## Y5PAs4 (Immm), +0.8% isotropic strain within the (001) plane
r2SCAN meta-GGA results
DOS within ~0.2 eV of EF: 0.073 states/eV per atom
E_strain: 1.639 meV atom⁻¹
average in-plane stress (tensile positive): 1.378 GPa

## Ca2BiI (Imma)
MACE-MPA-0 (machine-learned potential) results
enthalpy of formation: -1.16 eV per atom

## RbGaTe2 (Ama2)
PET-MAD-S 1.6 (machine-learned potential) results
cell volume per atom: 43.8 Å3/atom

## SnPb2TeO4Br2 (Amm2), +1.2% isotropic strain within the (100) plane
r2SCAN meta-GGA results
harmonic average of the effective mass of holes over crystal directions: 1.273 m_e
E_strain: 1.677 meV atom⁻¹
average in-plane stress (tensile positive): 1.070 GPa

## La3CuSnS7 (P63)
HSE06 hybrid DFT results
cell volume per atom: 23.5 Å3/atom

## CaY3Al8 (R3m), -1% isotropic strain within the (0001) plane
MACE-MPA-0 (machine-learned potential) results
E_strain: 1.951 meV atom⁻¹
average in-plane stress (tensile positive): -1.564 GPa

## PbMn2Cl6 (P-31m)
DFT (PBEsol) results
enthalpy of formation: -1.09 eV per atom

## HfMgTi2Sb2 (I4mm), at the lattice parameters of HfMgTi2Bi2
DFT (PBEsol) results
Voigt–Reuss–Hill shear modulus: 30.27 GPa
Hill Young's modulus EH: 79.00 GPa
elastic constant C11: 98.83 GPa
elastic constant C12: 48.11 GPa
elastic constant C13: 44.78 GPa
elastic constant C33: 139.8 GPa